Formula  Symmetry  Case  Functional  Remark  Formation enthalpy [eV/atom]
Al1 Ba2 Pd2  Fdd2  -  PET-OMat-S (machine-learned potential)  -  -0.6
Ba4Co2AuZn  P-6m2  -  GGA-PBEsol  -  0.0
InPS  C2/m  -  r²SCAN  doubtful: it includes the strain energy of another functional's geometry  -0.4
As3 P1 Pb2 Zn2  C2  -  HSE06  doubtful: it includes the strain energy of another functional's geometry  -0.1
Si1 Ta8  I4/mmm  -  r2SCAN+SOC  -  -0.1
S2 Se1 Te2 Zn5  Cm  -  GGA-PBEsol  -  -0.6
Al1 Se2 Ta2  R-3m  -  r2SCAN-L  doubtful: it includes the strain energy of another functional's geometry  -0.4
Ba2 Ir1 O4  P2/m  -  GGA-PBEsol  -  -1.8
Fe3 Pd5  Cmmm  in the ferromagnetic phase  GGA-PBEsol  -  -0.1
B4 Ir2 Ti1  Immm  -  PET-OMat-S (machine-learned potential)  -  -0.5
ordered Sn1.5Ge0.5Pb5  R3m  -  PET-MAD-S 1.6 (machine-learned potential)  -  0.2
Sc4SeS4  C2/m  -  PET-MAD-S 1.6 (machine-learned potential)  -  -2.1
Ag2 Au1 Sn4  C2/m  -  PET-OMat-S (machine-learned potential)  -  0.0
Sb1 Te3 Y4  Cmmm  -  GGA-PBEsol  -  -1.4
Ag8In3Au  R3m  -  GGA-PBEsol  -  0.1
Ag1 In1  P4mm  Cmm2 symmetry before relaxation  r²SCAN  -  0.0
Al8 As4 P1 Sb3  R3m  -  r²SCAN  -  -0.5
Al3 La2 Pd4 Si1  P-4m2  -  GGA-PBEsol  -  -0.9
ordered Hf0.75Zr0.25O2  Cmmm  -  HSE06  doubtful: it includes the strain energy of another functional's geometry  -3.6
In2Al3As4Sb  I-4m2  -  r²SCAN  -  -0.4
Cs2 N4 Ti1 W1  I-4  -  r2SCAN+SOC  -  -1.0
Al1 As2 B3 N2  Pm  -  PET-MAD-S 1.6 (machine-learned potential)  -  -0.3
Cd1 K1 S4 Sn1 Tl1  I222  -  r²SCAN  -  -0.8
Bi8 Te3  R-3m  -  PBEsol+D3(BJ)  doubtful: it includes the strain energy of another functional's geometry  -0.1